F_O in low-density a-InGaZnO4 (5.24 g/cm³), O site, bond lengths before defect formation: 1.83 Å to Ga, 1.98 Å to Zn, 2.05 Å to In, ε_F at CBM, vs. ½F2 and ½O2 | HISS (remark: a learned potential made the glass; not checked against measurements; one site in one model) | formation energy (charge +1): -0.39 eV
adsorbed O atom on Ir(211) | rev-vdW-DF2 (remark: this method missed its lab check) | formation energy (against H2O(g) and H2(g)): -0.20 eV